Compound; Symmetry; Case; Method; Remark; Result
P42/nmc Ge:ZrO₂ (12.5% Ge on the cation sublattice, dopants filling adjacent (100) cation planes in sequence, indexed in the polar-phase cell); -; Zr₂₈Ge₄O₆₄ cell at its equilibrium lattice parameters; DFT-LDA; "the same calculation in r2SCAN+rVV10 missed its lab check; the tetragonal cell is distorted, and is tetragonal only on average"; "mean static relative permittivity at constant strain 32.9; smallest principal static relative permittivity, strain-clamped 20.9; intermediate principal component of the static permittivity tensor (clamped) 38.7; largest eigenvalue of the static dielectric tensor at fixed strain 39.0"
SiCH₃ on tetragonal MoSi₂(112) with Si termination; -; -; rev-vdW-DF2; the surface itself rearranges; "net charge of the adsorbed species by Bader analysis 0.07 e; adsorption-induced work function change at a coverage of one adsorbate per 1.24 nm² -0.25 eV; highest harmonic wavenumber of the adsorbate 3037 1/cm"
fluorine-passivated Si(100)-2×1 surface with a single F on every dimer atom; -; "C atom (in C5H13AlO; bonded to 3 H and Al; one of 2 alike) of reacted AlMe2(OiPr) (turned into C5H13AlFO (with F from the slab, on Si)), at a coverage of 0.85/nm²"; r2SCAN ΔSCF on r2SCAN+rVV10 geometries; "not checked against measurements; other products may be lower"; "ΔBE(C 1s) vs. C bonded to 3 H and Al in AlMe2(OiPr)(g) -0.75 eV; initial-state part of the C 1s shift (relative to C bonded to 3 H and Al in gaseous AlMe2(OiPr)) 0.52 eV; final-state (screening) part of the C 1s shift (relative to C bonded to 3 H and Al in gaseous AlMe2(OiPr)) -1.27 eV"
theta-Al₂O₃; -; V_O center, charge -1, spin 1/2, on the O site with 3 Al at a mean 1.79 Å, about Cs symmetry, nucleus: O with 3 Al at 1.75 to 1.90 Å, 1.9 Å from the atom with the most spin, mean of 2 alike; HSE; -; p contribution to the site's PAW-sphere spin magnetisation 0.015 electrons
a single Ru adatom on Ru(0001) with Mg in a quarter of its top layer; -; -; r2SCAN+rVV10; "not checked against measurements; the slab's magnetism may be an artefact; the added element's arrangement is assumed"; "lowest-barrier direction's hop activation energy 1.722 eV; energy barrier for the exchange mechanism with a surface atom 2.277 eV"
HfZrO₄; No. 7; C_O–C_O, polar orthorhombic phase, alternating Hf and Zr (001) layers, charge state +2, one O site coordinated by 2 Hf (2.04–2.13 Å) and 1 Zr (2.17 Å), the other by 2 Hf (2.04–2.14 Å) and 1 Zr (2.17 Å); r²SCAN; such values missed their lab check; "ΔEB(O 1s) w.r.t. perfect bulk (initial-state approx., 1 atom, 2.5 Å from defect center) 0.30 eV; ΔEB(O 1s) w.r.t. perfect bulk (initial-state approx., 1 atom, 2.6 Å from defect center) 0.29 eV; ΔEB(O 1s) w.r.t. perfect bulk (initial-state approx., 1 atom, 2.7 Å from defect center) 0.27 eV; ΔEB(O 1s) w.r.t. perfect bulk (initial-state approx., 1 atom, 2.8 Å from defect center) 0.62 eV; ΔEB(O 1s) w.r.t. perfect bulk (initial-state approx., 1 atom, 3.0 Å from defect center) 0.30 eV; ΔEB(O 1s) w.r.t. perfect bulk (initial-state approx., 1 atom, 3.4 Å from defect center) 0.41 eV"
amorphous Si₃N₄ with surface densities of 4.3 NH₂ and 4.3 NH per nm²; -; reaction N-H* + Si(nBu)(OH)3 → N-Si(nBu)(OH)2* + H2O (Si(nBu)(OH)3 = butyltrihydroxysilane), surface cell area 1.16 nm²; ωB97M-V//r2SCAN+rVV10; "r2SCAN+rVV10 missed its lab check on barriers; its edge-sharing tetrahedra may be unusually reactive; one patch of a glass that a learned potential made; the slab has a lower form"; "energy barrier with respect to the adsorbed state 1.61 eV; transition-state energy relative to the separated reactants 0.20 eV"
SnO2 (P42/mnm) with P on 4.17% of the Sn sites (1.1×10²¹ cm⁻³); -; periodic array of neutral dopants, at the undoped r2SCAN lattice, no spin-orbit coupling; r²SCAN; not checked against measurements; rms electron–defect scattering matrix element of the dopant multiplied by supercell volume Ω, for q = 0.65 Å⁻¹ at 1.50 eV from the conduction band edge 2 eV Å³
Si-N hydrolysis reaction, assisted by H₂PO₄⁻, in aqueous etching of silicon nitride (modeled as a SiF₃-N(SiH₃)₂ cluster); -; extra explicit waters: 3, etchant: 1 M, mechanism: associative; r2SCAN-D4/SMD//B3LYP-D4; "this method missed its lab check; the change with temperature is unreliable; another path, with a much lower barrier, may be taken instead; ωB97M-V's Si-N barriers are far below those from measured etch rates"; "log10 of the per-bond transition state theory rate in s⁻¹ at 80 °C in 1 M etchant 6.2; log10 of the per-bond transition state theory rate in s⁻¹ at 160 °C in 1 M etchant 5.6"
gas-phase dissociative ionization e⁻ + Ag(dmae) → Ag⁺ + dmae + 2 e⁻; -; dmae: 2-dimethylaminoethoxo; PBE0-D3(BJ)//ωB97X-D3(BJ); not checked against measurements; thermochemical threshold at 0 K 9.52 eV
gaseous SnCl3(OH); -; name: trichloro(hydroxo)tin; ωB97X-D3(BJ); -; "Hirshfeld charge on Sn 0.63 e; lowest net atomic charge on Cl from Hirshfeld population analysis -0.16 e; most positive Hirshfeld charge on a single Cl atom -0.14 e; OH group charge (Hirshfeld) -0.18 e"
AlN in the sodium chloride structure with Mg occupying 4.17% of the cation positions and O occupying 4.17% of the anion positions; -; cell and ions relaxed to zero stress, single Al₄₆Mg₂N₄₆O₂ SQS cell; HSE06 on r2SCAN+rVV10 geometries; this method missed its lab check; calculated bandgap energy (counting any defect levels) 5.96 eV
freestanding rutile-type TiO₂ (P42/mnm) nanosheet with (100) faces and a thickness of 6 cation layers; -; 2×2 cell, with 1 × (O replaced by 2 F) on each face per 54 Å² cell; r2SCAN+rVV10; not checked against measurements; "surface stress fxx (x along the 5.90 Å cell edge, tensile > 0) 1.26 N/m; surface stress τ transverse to the 5.90 Å unit-cell edge (τ > 0 tensile) -0.21 N/m; magnitude of the shear component of the surface stress along the 5.90 Å axis 0.01 N/m"
AlN; -; Zrᵢ center, minimum-energy geometry along the jump path; HSE; not checked against measurements; "V_rel (q = +2, EF = VBM) 23.2 Å^3; V_rel (q = +2, EF = CBM) 37.2 Å^3"
gas-phase reaction Ga(NMe2)3 + H2S → Ga(NMe2)2(SH) + HNMe2; -; -; transition-state theory on PBE0-D3(BJ); "not checked against measurements; the reactants first form a complex; the barrier from the reactants' complex may be much higher"; "log10(k_obs/s⁻¹) under pseudo-first-order conditions, 100 Pa co-reactant, 200 °C 3.7; log10(k_obs/s⁻¹) under pseudo-first-order conditions, 100 Pa co-reactant, 300 °C 3.4; log10(k_obs/s⁻¹) under pseudo-first-order conditions, 100 Pa co-reactant, 400 °C 3.3"
Rh; Fm-3m; interstitial He at the coherent twin boundary on (111); r²SCAN; not checked against measurements; segregation energy for the most stable site in the planar fault, with negative values meaning binding -0.179 eV
gaseous Zn(SiH3); -; name: (silyl)zinc; ωB97X-D3(BJ); -; "Hirshfeld charge on Zn 0.14 e; summed Hirshfeld charge of the atoms in the silyl ligand -0.14 e; Hirshfeld spin population on the Zn atom 0.70; net spin on the silyl (SiH₃) ligand in the Hirshfeld scheme 0.29"
the aqueous conversion of [Cu(NH3)(OH)(H2O)3]⁺ (square pyramidal, doublet) to [Cu(NH3)(OH)(H2O)2]⁺ (square planar, doublet); -; balanced by liquid water; ωB97M-V/SMD//B3LYP-D4 with no outer waters; not checked against measurements; change in standard Gibbs free energy at 25 °C 2.4 kJ mol⁻¹
amorphous mixed oxide of indium, gallium and zinc in the atomic proportions 3:1:1; -; "O atom (bonded to 3 In and 1 Ga; 3.89 Å from the defect) at an O vacancy holding two H (charge 0; as two H on metals; the missing O was bonded to 2 In and 2 Zn; nearest metals Zn at 1.9 Å, In at 2.2 Å, Zn at 2.5 Å, In at 2.5 Å and Zn at 3.0 Å)"; r²SCAN; "such values missed their lab check; a learned potential made the glass"; "¹⁷O NMR quadrupolar coupling parameter C_Q -3.37 MHz; asymmetry ηQ of the quadrupole coupling tensor 0.45"
heavily gallium-doped 3C-SiC (F-43m) with 1.56% carbon-site substitution (7.6×10²⁰ cm⁻³); -; periodically doped with neutral impurities, r2SCAN cell parameters from before doping, excluding SOC; LAK on r2SCAN geometries; not checked against measurements; "calculated mean energy of the lowest majority-spin impurity band in the gap (above the valence band edge) 0.75 eV; calculated bottom of the lowest majority-spin impurity band in the gap (above the valence band edge) 0.58 eV; calculated top of the lowest majority-spin impurity band in the gap (above the valence band edge) 1.18 eV; degree of filling of the lowest majority-spin impurity band in the forbidden gap 100 %; share on Ga of the lowest majority-spin impurity band in the gap 31 %; share on Ga's neighbors of the lowest majority-spin impurity band in the gap 26 %"
the reaction CH3C(CH)NCCH* → CH3C(C)NCCH* + H* on Co/Si-terminated CoSi(100); -; -; RPBE//rev-vdW-DF2; -; activation energy (Ea) relative to the adsorbed reactant state 1.48 eV
SiC; No. 216; recoiling C atom, T = 0 K, N = 184 atoms, CN = 4 (Si), PKA direction [0.75 0.4 1], 54° off the PKA→Si bond vector, impact parameter b = 1.0 Å to C 2.9 Å ahead; r2SCAN molecular dynamics; "not checked against measurements; run without spin, though a magnetic state lies lower"; stored energy E_stored of the relaxed displacement damage from a primary knock-on atom of 27.1 eV 11.53 eV
Pca21-phase ZrO₂ doped with 6.25% Y and 3.12% Ti (cation-site basis) and containing 1.56% compensating O vacancies (O-site basis); -; zero pressure, single Zr₂₉Y₂TiO₆₃ SQS realization, uniform (no nucleation or domain walls) switching through the tetragonal phase; r2SCAN+rVV10; not checked against measurements; "ferroelectric switching barrier 21.0 meV per formula unit; energy of the switched state relative to the initial state, with the dopant sites unchanged 0.0 meV per formula unit; spontaneous polarization Ps (half the switched charge along c) 48.0 μC/cm2"
InGaZnO4; P2/m; vacancy of Ga, Ga and Zn ordered in rows, charge -2, spin 1/2, about Cs symmetry, nucleus: O with 2 Ga at 1.91 Å and 1 Zn at 1.99 Å, 2.59 Å from the atom with the most spin, mean of 2 alike; r2SCAN on HSE06 geometries; "this charge is never the stable one; a lower, rearranged state exists; the state is in doubt; in a test radical the isotropic part was over 25% off the all-electron value"; "¹⁷O isotropic hyperfine coupling constant -7.20 MHz; ¹⁷O axial hyperfine parameter b with A∥ = a + 2b -8.43 MHz"